Calculated properties

HSE06 ΔSCF on r2SCAN+rVV10 geometries predicts that a Si atom (in H5Si2; bonded to 2 H and Si, and to O of the surface) of reacted Si2H6 (split into H5Si2 (on Hf and O) and H (on Hf)) on clean m-HfO2(001) (adsorption density 0.95 nm⁻²) (remark: not checked against measurements; the surface is metastable, as it has a lower form; other products may be lower) has a Si 2p3/2 binding energy shift relative to Si bonded to 3 H and Si in gas-phase Si2H6 of 0.54 eV.

HSE06 ΔSCF on r2SCAN+rVV10 geometries gives a Si atom (bonded to 4 O, and to O of the surface) of intact adsorbed Si(OEt)4 on (-111)-oriented monoclinic ZrO2 after surface hydroxylation (4.5 × 10¹⁴ OH/cm² in bridging sites) (adsorption density 0.75 nm⁻²) (remark: not checked against measurements; a bond of the surface opens) a core-level Si 2p3/2 binding-energy shift (relative to Si bonded to 4 O in gaseous Si(OEt)4) of 0.18 eV.

HSE06 ΔSCF on r2SCAN+rVV10 geometries gives a Si atom (in SiH3; bonded to 3 H, and to As of the surface) of the adsorbed product of the step SiH3(NiPr2) → SiH3* + NiPr2* on clean InAs(110) surface (adsorption density 0.64 nm⁻²) (remark: not checked against measurements; the product may have lower forms) a Si 2p3/2 XPS chemical shift vs. the Si atom bonded to 3 H and N in the free SiH3(NiPr2) molecule of -1.19 eV.

r2SCAN ΔSCF on r2SCAN+rVV10 geometries gives a Si atom (in ClH2Si; bonded to 2 H and Cl, and to O of the surface) of reacted SiH2Cl2 (split into ClH2Si (on O and Ti) and Cl (on Ti)) on clean (101) face of TiO2 in the anatase structure (adsorption density 0.86 nm⁻²) (remark: not checked against measurements; other products may be lower) a Si 2p3/2 XPS chemical shift vs. Si bonded to 2 H and 2 Cl in SiH2Cl2 vapor of -1.60 eV, an initial-state Si 2p3/2 binding-energy shift vs. Si bound to 2 H and 2 Cl in SiH2Cl2(g) of -0.25 eV and a Si 2p3/2 final-state shift with respect to Si bonded to 2 H and 2 Cl in the free SiH2Cl2 molecule of -1.35 eV.

RPBE ΔSCF on r2SCAN+rVV10 geometries predicts that a Si atom (in a molecule with no bond to the surface; bonded to O and 3 C) of intact adsorbed SiMe3(OMe) on Ru(0001)-(2×2) with 0.25 ML of O in hcp sites (adsorption density 0.99 nm⁻²) (remark: not checked against measurements; the hole is probably overscreened in this small cell) has a core-level Si 2p3/2 binding-energy shift (relative to Si bonded to O and 3 C in gaseous SiMe3(OMe), after adding the adsorbate-free surface's work function) of -0.22 eV.

HSE06 ΔSCF on r2SCAN+rVV10 geometries gives a Si atom (in Cl5Si2; bonded to 2 Cl and Si, and to O of the surface) of the adsorbed product of the step O-H* + Si2Cl6 → O-Si(SiCl3)Cl2* + HCl (SiCl3 = trichlorosilyl) on hydroxylated α-quartz SiO2(0001) (9.7 geminal OH/nm²) (adsorption density 0.70 nm⁻²) (remark: not checked against measurements; the product may have lower forms) a Si 2p3/2 binding energy shift relative to Si bonded to 3 Cl and Si in gas-phase Si2Cl6 of -0.61 eV.

RPBE ΔSCF on r2SCAN+rVV10 geometries gives a Si atom (in Cl5Si2; bonded to 2 Cl and Si, and to Al of the surface) of reacted Si2Cl6 (split into Cl5Si2 (on Al) and Cl (on Al)) on bare Al(111) surface (adsorption density 0.91 nm⁻²) (remark: not checked against measurements; other products may be lower) a Si 2p3/2 CLS (reference: Si bonded to 3 Cl and Si in Si2Cl6 gas, adsorbate-free surface WF added) of -3.97 eV.

RPBE ΔSCF on r2SCAN+rVV10 geometries predicts that a Si atom (bonded to 3 C and N; one of 2 alike) of intact adsorbed SiMe3(NHSiMe3) on clean NiSi(010) slab (Miller indices referred to the Pnma cell with b shortest) (adsorption density 0.44 nm⁻²) (remark: not checked against measurements; the thin slab distorts; the surface is metastable, as it has a lower form; at best metastable, as a reacted form is lower) has a core-level Si 2p3/2 binding-energy shift (relative to Si bonded to N and 3 C in gaseous SiMe3(NHSiMe3), after adding the adsorbate-free surface's work function) of 0.35 eV.